1. Ir4Si5 in P2_1/m: r2SCAN meta-GGA calculated band gap 0.00 eV